According to BEEF-vdW, on RPBE's structures, the RhNi3As4Se4 (100) surface (space group P1, no. 1) (slab: large) has a H adsorption energy (BEEF-vdW) of 0.30 eV, a S adsorption energy (BEEF-vdW) of 0.21 eV and a BEEF-vdW adsorption energy difference (H minus S) of 0.10 eV. According to BEEF-vdW, on RPBE's structures, the Pd2B (210) surface (space group Pa-3, no. 205) (slab: large) has a H adsorption energy (BEEF-vdW) of -0.11 eV, a S adsorption energy (BEEF-vdW) of -1.24 eV and a BEEF-vdW adsorption energy difference (H minus S) of 1.13 eV. At the BEEF-vdW, on RPBE's structures level, the GaNbTi3Ge7 (130) surface (space group C2, no. 5) (slab: large) shows a H adsorption energy (BEEF-vdW) of -0.18 eV, a N adsorption energy (BEEF-vdW) of -0.80 eV and a BEEF-vdW adsorption energy difference (H minus N) of 0.62 eV. According to BEEF-vdW, on RPBE's structures, the TaTi3C4 (01-18) surface (space group R-3m, no. 166) (slab: large) has a H adsorption energy (BEEF-vdW) of -0.30 eV. At the BEEF-vdW, on RPBE's structures level, the AlFe2 (01-11) surface (space group P-3m1, no. 164) shows a H adsorption energy (BEEF-vdW) of -0.32 eV, a Cl adsorption energy (BEEF-vdW) of -1.32 eV and a BEEF-vdW adsorption energy difference (H minus Cl) of 0.99 eV. According to BEEF-vdW, on RPBE's structures, the AlTi2Si3 (001) surface (space group Amm2, no. 38) (slab: large) has a H adsorption energy (BEEF-vdW) of 0.33 eV. At the BEEF-vdW, on RPBE's structures level, the B2 ruthenium aluminide (110) surface shows a H adsorption energy (BEEF-vdW) of -0.49 eV. At the BEEF-vdW, on RPBE's structures level, the Pt7Te13 (0001) surface (space group P3, no. 143) (slab: large) shows a H adsorption energy (BEEF-vdW) of 0.03 eV, a BEEF-vdW adsorption energy of OOH of 3.45 eV and a ΔΔE_ads(H − OOH) from DFT with BEEF-vdW of -3.41 eV.